First-principles data

compound & symmetry & theory & remark & result \\
\hline
matlockite-type SrClF & P4/nmm & Boltzmann equation in r2SCAN & - & wave-like tunneling fraction of the lattice thermal conductivity at 300 K from the Boltzmann transport equation with r2SCAN 4.65 %; anisotropy factor κ_lat(max)/κ_lat(min) at T = 300 K from the BTE with the r2SCAN meta-GGA 1.86; κ_lat along the lowest-conductivity axis (T = 300 K, BTE, r²SCAN) 2.08 W/(m·K); mean ratio of phonon line width to phonon frequency at 300 K (DFT-BTE, r2SCAN) 2.29 %; mean phonon thermal conductivity at 300 K calculated with the r2SCAN functional 3.28 W/(m·K) \\
CuV2(PO4)3 & R-3c & r2SCAN+U & - & V/N 12.0 Å³/atom \\
rhombohedral Ba2CuAg & R3m & isotropic Eliashberg theory in r2SCAN & - & superconducting critical temperature Tc (isotropic Migdal–Eliashberg, r2SCAN) 0.0 K \\
tetragonal Pd5InP & P4/mmm & r2SCAN & - & incompressibility 171 GPa \\
tetragonal Sc4NiAu3 & P4/mmm & r2SCAN & - & incompressibility 116 GPa \\
orthorhombic LaAuO3 & Pbcm & r2SCAN & without LO-TO splitting & maximum zone-center phonon frequency (no LO-TO splitting) 664 cm^-1 \\
tetragonal EuGd2Se4 & I-42d & r2SCAN & - & incompressibility 60 GPa \\
orthorhombic HfNb2C2 & Immm & Meep, on r2SCAN & - & extinction ratio of the wire grid at 248 nm 34.7 dB; wire-grid transmission for the passed polarisation at 248 nm 45 % \\